Calculated properties

When Ca$_3$Ga$_2$P$_4$ (#15) (T = 600 K) is calculated with r2SCAN, the intragrain lattice thermal conductivity along a for a grain size of 100 nm is 0.91 W/m·K, the b-axis lattice thermal conductivity of a single 100 nm grain is 1.0 W/m·K and the lattice contribution to the thermal conductivity along c within one grain of size 100 nm is 0.90 W/m·K.

We ran r2SCAN and HSE06 on Na$_5$Gd$_4$Si$_4$O$_{16}$F (#82) and found that its stiffness coefficient c$_{16}$ is -4.1 GPa.

We ran r2SCAN on Gd2OSeF2 (P63/m) (at 600 K) and found that its intragrain lattice thermal conductivity along a for a grain size of 100 nm is 0.97 W/m·K, its b-axis lattice thermal conductivity of a single 100 nm grain is 0.97 W/m·K and its lattice contribution to the thermal conductivity along c within one grain of size 100 nm is 2.6 W/m·K.

When PtB (#164) is calculated with PBEsol + spin-orbit coupling, the plasma frequency is 2.6 eV, the Fermi velocity v$_F$ (rms) is 0.57 ×10⁶ m/s, the electronic density of states N(E$_F$) for both spin directions is 0.09 per eV per atom, the λ$_{ep}$ is 0.10, the transport electron-phonon coupling constant is 0.11 and the phonon energy at 50% of the integrated transport EPC strength λ$_{tr}$ is 11 meV.